Calculated properties

Formula	Symmetry	System	Theory	Result
vacancy-ordered double perovskite Cs2SnBr6	Fm-3m	-	TASK	calculated smallest direct gap 2.466 eV
La2YIn3S6	C2/m	+2.25% biaxial strain in the (010) plane	HSE06 hybrid DFT	calculated smallest direct gap 2.359 eV; reciprocal of the direction-averaged inverse hole effective mass 0.353 m0; energy relative to the unstrained structure 6.776 meV per atom; half-trace of the in-plane stress tensor (compression negative) 1.768 GPa